Computed values

Task: estimate the HSE06-D3(BJ)//r2SCAN+rVV10 result for the etch step (*Ge)(*GeH)2Ge(OH) + H2O(g) + H2O(g) → (*Ge)(*GeH)Ge(OH)2 + *GeH2 + H2O(g) (H2O breaking the Ge-Ge chain bond, with a second H2O as the proton's relay) on H-Ge(110) surface with each top Ge atom singly terminated (1.36 nm² cell) (remark: not checked against measurements).
Answer: total adsorption energy of the two co-adsorbed reactants (negative for exothermic adsorption) -0.82 eV, relative energy of the separated products (separated reactants = 0) 0.99 eV, E(adsorbed products) − E(separated reactants) 0.72 eV and desorption energy of the gas-phase product 0.28 eV

Task: estimate the DFT (r2SCAN) result for the P_Te–Ag_Cd complex in zinc-blende CdTe (space group No. 216) (charge +2, Cs symmetry, local vibrational mode: the 2nd highest of 4) (remark: the structure may be metastable in r2SCAN).
Answer: vibrational frequency in the harmonic approximation 265 cm^-1 and harmonic wavenumber for a supercell of 64 lattice sites with single-k-point sampling 268 cm^-1

Task: estimate the DFT (PBEsol) result for Al₀.₇₅Sc₀.₂₅N:Si with compensating cation vacancies, layered hexagonal with the layers fixed flat, cation-site fractions 6.25% Si and 2.08% vacant (clamped to the wurtzite phase's (0001) plane at -1% biaxial strain, one quasi-random Al32Sc12Si3N48 cell) (remark: not checked against measurements).
Answer: a 3.186 Å and c-axis length 4.529 Å

Task: estimate the r2SCAN + T-matrix and Boltzmann transport result for the Sb_Se defect in sphalerite ZnSe (charge -1, no free-carrier scattering, 1e20 defects/cm³) (remark: this method missed its lab check on dopants that give free carriers; the defect's scattering is probably a little low; the change in the bonds probably reaches beyond the atoms calculated).
Answer: phonon thermal conductivity at room temperature with mean free paths limited to 20 nm by boundary scattering 3.73 W/(m K), phonon thermal conductivity at room temperature with mean free paths limited to 100 nm by boundary scattering 7.24 W/(m K) and phonon thermal conductivity at room temperature with mean free paths limited to 1000 nm by boundary scattering 12.1 W/(m K)

Q: What does DFT (PBEsol) give for a single Ti adatom on Ir(100) (remark: the same calculation in r2SCAN+rVV10 missed its lab check on metal adatoms)?
A: The E_ads (vs. isolated atom, negative = bound) is -7.986 eV.

Q: What does transition-state theory on r2SCAN+rVV10 give for the reaction O-SiH(OH)2* + H2O → O-Si(OH)3* + H2 (co-reactant's ligand exchange; following O-H* + SiH(NMe2)3 → O-SiH(NMe2)2* + HNMe2 and then O-SiH(NMe2)2* + H2O → O-SiH(NMe2)(OH)* + HNMe2 and then O-SiH(NMe2)(OH)* + H2O → O-SiH(OH)2* + HNMe2; the grafted Si is bonded to one O of the surface) on low-cristobalite SiO₂(101) carrying 4.9 single (Q³) SiOH groups per 100 Å² (1.63 nm² cell) (remark: this method missed its lab check on barriers; a higher saddle may lie on the way)?
A: The base-10 logarithm of the forward reaction rate (s⁻¹ per vacant site) for the gaseous reactant at 1 Torr and 100 °C is -10.2, the base-10 logarithm of the forward reaction rate (s⁻¹ per vacant site) for the gaseous reactant at 1 Torr and 200 °C is -7.6, the base-10 logarithm of the forward reaction rate (s⁻¹ per vacant site) for the gaseous reactant at 1 Torr and 300 °C is -5.9, the base-10 logarithm of the forward reaction rate (s⁻¹ per vacant site) for the gaseous reactant at 1 Torr and 400 °C is -4.7, the base-10 logarithm of the forward reaction rate constant (s⁻¹) from the adsorbed complex at 100 °C is -8.8 and the base-10 logarithm of the forward reaction rate constant (s⁻¹) from the adsorbed complex at 200 °C is -4.3.

Task: estimate the DFT (PBEsol) result for the band of the rock of NH2 bonded to two Hf (2 modes per cell) at the reacting site before the step N-H* + MoO2Cl2 → N-MoO2Cl* + HCl on monoclinic HfO₂(001) surface after amination, with 3.8 bridging NH₂ per nm² and 3.8 bridging OH per nm² (1.1 nm² cell) (remark: not checked against measurements).
Answer: infrared intensity I_⊥ (per cell, field perpendicular to the surface plane) 1.7 km/mol

Task: estimate the RPBE//r2SCAN+rVV10 result for the etch step H(g) → H (on its neighbour Si), with the surface's Ge-Si parted (the first reaction of H• near the Ge-Si back bond of (*Si)2(*SiH)GeH) on Si₀.₅Ge₀.₅(100)-(2×1) with one H per dimer atom (near the site: one Si atom starts bonded to Si at 2.35, Ge at 2.38, Ge at 2.40, Ge at 2.41 Å, 1.22 nm² cell) (remark: not checked against measurements; its electronic state is in doubt; one random arrangement of the alloy).
Answer: energy of the product relative to the separated reactants -1.11 eV

Task: estimate the RPBE on r2SCAN geometries result for the Re_Ni defect in NiSi₂ (space group No. 225) (remark: not checked against measurements).
Answer: heat of solution of rhenium (references: bulk Re and bulk Ni) 0.70 eV

Task: estimate the G0W0@ωB97X-D3(BJ)//ωB97X-D3(BJ) result for gaseous InMe3(SMe2) (name: (dimethyl sulfide)trimethylindium).
Answer: E_B of occupied level 1 (numbered from the HOMO, degenerate levels grouped) 8.7 eV

Q: What does HISS + one-dimensional multiphonon theory with HSE06 coupling give for interstitial O in cubic Y2O3 (space group Ia-3) (net spin 1 μB at charge +1 and 0 μB at charge 0) (remark: the host also self-traps holes; from an extrapolated curve; such values missed their lab check badly, and real capture can be far faster)?
A: The direct MPE hole capture cross section at room temperature (initial charge 0) is 4e-15 cm².

Task: estimate the DFT (r2SCAN) result for scandium-doped HfO₂ in the polar Pca2_1 phase, Sc on 6.25% of cation sites with compensating V_O on 1.56% of O sites ((111) film at +3% biaxial strain, one quasi-random Hf30Sc2O63 cell, uniform polarization reversal through the tetragonal structure) (remark: the same calculation in r2SCAN+rVV10 missed its lab check; the tetragonal structure is distorted; real films switch at far lower fields).
Answer: intrinsic E_c from the steepest slope of the path (forward) 20.9 MV/cm and intrinsic E_c from the steepest slope of the path (backward) 20.1 MV/cm

Task: estimate the r2SCAN+rVV10 result for HCOOH on clean Pd(111) (coverage 0.95 per nm², intact).
Answer: total Bader charge summed over the adsorbate atoms, net of nuclear charge -0.01 e and change in work function on adsorption (ΔΦ) -0.59 eV

Q: What does r2SCAN-D4//ωB97X-D3(BJ) give for gaseous PtI3 (name: platinum triiodide) (remark: not checked against measurements; this method's vertical and adiabatic electronic energies are in an impossible order, so at least one is poor)?
A: The VIE is 8.23 eV.

Q: What does r2SCAN+rVV10 give for the ligand transfer F* + GaCl3 → Cl* + GaFCl2, which hands Cl to a top Al atom (originally bonded to 2 O and 2 F) on amorphous Al2O3 with 7.2 F per nm² (1.11 nm² cell) (remark: one patch of a glass that a learned potential made; the surface is metastable, as it has a lower form)?
A: The Cl-Al distance of the newly formed bond in the product is 2.08 Å.

Q: What does ωB97M-V/SMD//B3LYP-D4 give for the aqueous-phase hydrolysis of the Si-O linkage by water in the SiH(GeH₃)₂-OH cluster representing SiGe (3 further explicit waters, in pure water, associative path) (remark: this method missed its lab check)?
A: The ΔE_elec of the reactant complex vs. separated reactants is -36.6 kJ mol⁻¹, the ΔE_el(separated reactants → TS1, Si–O formation + 2 H transfers) is 40.4 kJ mol⁻¹, the E_elec rel. to isolated reactants (INT, adduct) is 37.8 kJ mol⁻¹, the electronic energy change from the separated reactants to the second transition state, in which the Si–O bond is cleaved and 2 H transfers take place is 43.3 kJ mol⁻¹ and the E_el(product complex) − E_el(separated reactants) is -36.4 kJ mol⁻¹.

Q: What does r2SCAN+rVV10 give for terbium-doped HfO₂ in the polar Pca2_1 phase, Tb on 18.8% of cation sites with compensating V_O on 4.69% of O sites (stress-free, one quasi-random Hf26Tb6O61 cell) (remark: the polar phase is strongly distorted)?
A: The average low-frequency dielectric constant at constant strain is 24.1, the ε_a at fixed strain (static, long axis) is 21.4, the clamped static relative permittivity along b is 24.1 and the ε_cc(0) at fixed strain, c being the polar axis is 26.8.

Task: estimate the hybrid DFT (HSE06) result for interstitial O in amorphous InGaZnO₄ (cooling rate of 270 × 10¹² K/s) (at a site where it rests at charge 0 as a peroxide ion, with O bonded to In at 2.15 Å, In at 2.21 Å, Zn at 2.36 Å, and O bonded to Zn at 1.99 Å, Zn at 2.12 Å) (remark: a learned potential made the glass; not checked against measurements, and a related check on crystals missed; one site in one model).
Answer: (2-/0) charge transition level above the VBM 1.63 eV

Task: estimate the LAK on r2SCAN geometries result for a Ga atom (bonded to 5 O at 1.85 to 2.33 Å) in amorphous mixed oxide of indium, gallium and zinc in the atomic proportions 2:3:1 (defect-free, quenched sample 4) (remark: such values missed their lab check; a learned potential made the glass; the sign means little, as η is near 1).
Answer: NQCC C_Q for Ga-71 -15.8 MHz

Q: What does ωB97M-V/C-PCM//B3LYP-D4 give for the Si–O bond-breaking reaction of water with Si(OSiH₃)₃-OH (a cluster mimicking SiO₂) promoted by aqueous ethane-1,2-diamine (3 further explicit waters, etchant at 1 mol/L, associative path) (remark: this method missed its lab check)?
A: The Gibbs energy of activation at 25 °C taken as the largest increase from the reactants or any preceding minimum is 47.6 kJ mol⁻¹ and the log10 of the reaction rate per bond in 1/s from the Eyring equation at 25 °C with 1 M etchant is 4.5.

Task: estimate the optB88-vdW//rev-vdW-DF2 result for CH₃C(CH)O* dissociation to CH₃C(C)O* + H* at the (111) surface of platinum (remark: not checked against measurements).
Answer: Δ_rE for separately adsorbed species -0.07 eV

Task: estimate the HSE06 ΔSCF on r2SCAN geometries result for a hydroxyl's O at interstitial H (charge -1; with two electrons trapped on metals) in amorphous mixed oxide of indium, gallium and zinc in the atomic proportions 1:3:6 (remark: a learned potential made the glass; without the cell's charged background, about 0.2 eV higher per unit of positive charge; some sites may ionize in a larger cell; some sites include a lasting rearrangement of the glass; most sites are probably less stable than at charge +1).
Answer: O 1s core-level shift (CLS) averaged over the 4 sites with 2 Zn as bonded neighbours and referenced to the mean O binding energy in the defect-free film 0.40 eV and O 1s core-level shift (CLS) averaged over the 4 sites with 3 Zn as bonded neighbours and referenced to the mean O binding energy in the defect-free film 0.86 eV

Task: estimate the DFT (r2SCAN) result for an isolated [2-1-10] nanowire with a diameter of 0.66 nm, made of Ni₂Al₃ (space group No. 164) (10 atoms per repeat, as Al6Ni4).
Answer: electronic density of states at the Fermi energy, N(E_F) 0.576 states/(eV atom)

Q: What does ωB97M-V//ωB97X-D3(BJ) give for gaseous Mo(GeH3O)(OH)Cl2 (remark: the singlet is spin-contaminated, so the true gap may be twice this)?
A: The energy of the singlet state with respect to the triplet state is 34.0 kJ mol⁻¹.

Task: estimate the RPBE ΔSCF on r2SCAN+rVV10 geometries result for a surface Ta atom (bonded to 5 N, and to 2 C of the adsorbate; 0.1 Å below the adsorbate-free surface's top heavy atom; one of 2 alike) beside intact adsorbed dicobalt hexacarbonyl tert-butylacetylene on bare cubic TaN(100), distorted (coverage 0.65 per nm²) (remark: its lab check passed, but had no case like this; the thin slab distorts; the surface is metastable, as it has a lower form; a lower magnetic state wasn't used; partly dissociated, with a bond stretched by over 18%; the slab is probably too thin, so it may be 0.4 eV off; its calibration, in a metal, may not carry over).
Answer: Ta 4f7/2 core-level binding energy relative to E_F (calibrated against one experimental peak) 23.79 eV

Task: estimate the DFT (r2SCAN) result for Ti substituting for Si at the (114)[1-10] symmetric tilt grain boundary in C11b MoSi2 (substituting for Si 0.2 Å from the boundary plane, one solute atom per 0.81 nm²) (remark: not checked against measurements).
Answer: ΔE_seg from a substitutional site in bulk MoSi₂ (negative = attractive) -1.09 eV

Task: estimate the ωB97X-D3(BJ) result for the reactant complex of the gas-phase oxidative addition Ru(Me-amd)2(CO) + CH4 → RuH(Me-amd)2(CH3)(CO) (singlet; Me-amd: N,N'-dimethylacetamidinate).
Answer: entropy change from the isolated reactants at 298 K and 1 bar -109.8 J/(mol K) and total Hirshfeld charge of the reactant 1 fragment -0.04 e

Q: What does LAK on r2SCAN geometries give for an O atom (bonded to 3 In and 1 Zn at 1.97 to 2.29 Å) in amorphous mixed oxide of indium, gallium and zinc in the atomic proportions 4:1:1 (defect-free, quenched sample 6) (remark: such values missed their lab check; a learned potential made the glass)?
A: The C_Q(¹⁷O) is -2.42 MHz.

Task: estimate the ωB97M-V//r2SCAN+rVV10 result for the reaction GeH4(g) + H* → GeH3* + H2(g) (exchange with a surface group; the molecule's H atom bonds to the surface group's H atom, and the rest of the molecule stays on the surface) at a surface N adatom on H-covered AlN(0001)-2×2 with N adatoms (1.00 nm² cell) (remark: not checked against measurements).
Answer: E_ads of the unreacted molecule (negative = bound) -0.30 eV

Q: What does RPBE//r2SCAN+rVV10 give for the reaction Ga(C2H5)3(g) → Ga(C2H5)2* + C2H5* (dissociative adsorption) at two atoms of one trimer (bare As and bare As) on bare (111)B face of GaAs reconstructed with 2×2 periodicity (1.66 nm² cell) (remark: not checked against measurements; other bonds change too)?
A: The E(product) − E(separated reactants) is 1.02 eV.

Q: What does DFT (r2SCAN) give for the P_C–Mg_Si complex in 4H-SiC (4H polytype, charge +2, C3v symmetry, atom: the defect's Mg, with 4 C and 1 P as neighbours) (remark: the ground state's spin is unsure)?
A: The largest wavenumber from the one-atom partial Hessian (rest of the lattice frozen) is 381 cm^-1, the single-atom vibrational frequency along the axis of intermediate stiffness with all other atoms frozen is 379 cm^-1 and the single-atom vibrational frequency in the softest direction with all other atoms frozen is 369 cm^-1.

Q: What does r2SCAN+rVV10 give for the etch step CHF3(g) → CHF2 (on 1 Ni) + F (on 3 Ni) (CHF3 breaking its C-F bond) on bare Ni(111) (0.83 nm² cell)?
A: The Bader atomic charge of the reacting nickel atom in the transition-state structure is 0.14 e, the Bader atomic charge of the reacting carbon atom in the transition-state structure is 1.50 e and the Bader atomic charge of the reacting fluorine atom in the transition-state structure is -0.68 e.